DFT results

monoclinic CuNbO3 (#12) / DFT-HSE06 / ΔE_f -2.07 eV atom⁻¹
orthorhombic ScZr2Bi (#63) / DFT-r2SCAN / superconducting gap variation over the Fermi surface (r2SCAN) 84 % / clean-limit coherence length (r2SCAN) 253 nm / λ_L (clean limit, r2SCAN) 92 nm / λ⟨ω²⟩ (r2SCAN) 138 meV² / Allen-Dynes logarithmic average frequency ω_ln calculated with the r2SCAN functional 14.4 meV
CaZnTeS (R3m), (10-14) surface / DFT-r2SCAN / surface energy γ 0.40 J/m²
Li4Mn3Fe(BO3)4 (P1) / HSE06, on the structure from r²SCAN+U / electronic contribution to the dielectric constant 3.00
Ag2Ga2SeS3 (C2) / DFT-r2SCAN / B_0 65 GPa
trigonal Mg3Nb6O11 (#164) / DFT-r2SCAN / lattice thermal conductivity along the most conductive direction at 300 K (BTE, r2SCAN) 19.30 W/m-K / lattice thermal conductivity enhancement on isotopic purification at 300 K (r2SCAN) 1.2 %
SrCa2Ag4 (Immm) / DFT-r2SCAN / V/N 26.8 Å^3/atom
V6Mo5Fe (Immm), (112) surface / DFT-r2SCAN / work function Φ 4.08 eV
monoclinic K2CaP2O6 (#12) / DFT-r2SCAN / magnetization M 0.00 Bohr magnetons per atom
orthorhombic SrCaGe (#62) / DFT-r2SCAN / a-axis lattice thermal conductivity at 300 K (r2SCAN, phonon BTE) 1.71 W/m-K / lattice contribution to the thermal conductivity along b at 300 K (Boltzmann transport, r2SCAN meta-GGA) 1.89 W/m-K / phonon thermal conductivity along the c axis at 300 K from r2SCAN Boltzmann transport calculations 1.88 W/m-K / mean free path above which phonons carry half of the heat at 300 K (Boltzmann transport, r²SCAN) 17.9 nm / isotopically pure average lattice thermal conductivity at 300 K (r2SCAN, BTE) 1.86 W/m-K / τ_4ph⁻¹/τ_tot⁻¹ for heat-carrying modes (r2SCAN-BTE, T = 300 K) 9.9 %
monoclinic PbTi3O7 (#11) / DFT-HSE06 / V/N 12.1 Å^3/atom
orthorhombic LaRhGe2 (#63) / DFT-r2SCAN / superconducting gap variation across the Fermi surface (r2SCAN, SOC-corrected where applicable) 34 % / clean-limit London penetration depth (r2SCAN, with any spin-orbit correction) 54 nm / ξ_0 (clean limit, r2SCAN + any SOC correction) 301 nm / electron–phonon coupling constant times mean square phonon energy (r2SCAN, including any spin–orbit correction) 126 meV² / logarithmic average phonon frequency ω_log in r2SCAN, including any spin-orbit correction 12.4 meV
Cr3N2 (R-3c), (10-14) surface / DFT-r2SCAN / surface energy γ 1.74 J/m²
orthorhombic CdAs2 (#33) / DFT-r2SCAN / ΔE_f -0.15 eV atom⁻¹; vs measured: CdAs2 (I4122): formation enthalpy -18 kJ/mol
monoclinic In2Ga4O9 (#12) / r²SCAN+rVV10 / crystal density 6.23 g/cc / ΔE vs. competing phases 15 meV atom⁻¹ / cohesive energy per atom 4.93 eV atom⁻¹
trigonal Sr2MgH6 (#147) / DFT-HSE06 / calculated band-gap energy 3.72 eV
monoclinic Ta2MoSeS5 (#8) / the Boltzmann equation for a metal (r²SCAN, scaled by Ziman's formula, with PBEsol's spin-orbit correction) / phonon-limited resistivity at 77 K from the Ziman formula (r2SCAN, including any spin-orbit correction) 45.47 μΩ-cm
rhombohedral CaSb2Te4 (#166) / MPB, on r²SCAN+rVV10 with the gap of HSE06 / minimum waveguide pitch (two guides, λ = 1550 nm) 675 nm
monoclinic SrGa4O7 (#15) / AMSET (on r²SCAN's bands) / μ_n (photodiode) 40.3 cm²/(V s) / hole mobility in the photodiode 1.9 cm²/(V s)
Cs3In2Sb2 (Immm) / r²SCAN+rVV10 / ΔE_f -0.52 eV atom⁻¹
Cd2Ge2AsP3 (C2), (201) surface / DFT-r2SCAN / surface energy γ 0.70 J/m²
orthorhombic BiNbO4 / a calculation of effective masses (r²SCAN on HSE06's structure, without spin-orbit coupling) / energy separation between the CBM and the opposite-spin conduction band edge 0.00 eV / CB to CB+1 separation ΔE at the CBM k-point 0.30 eV / minimum splitting between the top two valence bands near the VBM 0.00 eV / hole effective mass in the lightest direction 2.57 m0 / maximum eigenvalue of the hole effective-mass tensor 5.92 m0 / abs(E_v↑ − E_v↓) 0.00 eV
(10-17)-oriented ilmenite-type MgGeO3 surface / DFT-r2SCAN / surface energy γ 1.31 J/m²
monoclinic Li2In2SiS6 (#9) / r²SCAN+rVV10 / B_0 33 GPa